{"compound": "intermediate complex in the gas-phase oxidative addition reaction of Mo(CO)5 with GeH4 yielding MoH(GeH3)(CO)5", "system": "singlet, with both the old and the new bonds", "method": "ωB97X-D3(BJ)", "interatomic distance R(Ge-H) for the bond cleaved during the reaction [Å]": 1.65, "Mayer bond order (MBO) of the Ge–H bond cleaved during the reaction": 0.54, "Mo–Ge separation for the bond created by the reaction [Å]": 2.82, "MBO of the Mo–Ge bond that forms in the reaction": 0.40, "Mo–H separation for the bond created by the reaction [Å]": 1.85, "MBO of the Mo–H bond that forms in the reaction": 0.38}
{"compound": "transition state for gas-phase oxidative addition of GeH4 to Pt(CH2CHCH2)2 to give PtH(CH2CHCH2)2(GeH3)", "system": "singlet path", "method": "ωB97X-D3(BJ)", "r_Ge–H (breaking bond) [Å]": 1.60, "Mayer bond order (MBO) of the Ge–H bond being broken": 0.76, "r_Pt–Ge (forming bond) [Å]": 2.84, "BO_Mayer(Pt–Ge) of the forming bond": 0.24, "r_Pt–H (forming bond) [Å]": 1.86, "BO_Mayer(Pt–H) of the forming bond": 0.20}
{"compound": "transition state in the aqueous oxidation of the Ge-H bond of GeH3-H by H2O2 with NH3", "system": "3 further explicit waters, etchant at 1 mol/L, its parts already together, one-step oxidation; at this point: Ge-O forms, H-O forms, Ge-H breaks, O-O breaks and H transfer", "method": "B3LYP-D4/C-PCM", "length of the Ge–H bond to the leaving group [Å]": 1.662, "magnitude of the unstable-mode frequency [cm⁻¹]": 770, "length of the partially formed Ge-O bond [Å]": 2.796, "angle of the bond being formed to the leaving-group bond [°]": 15}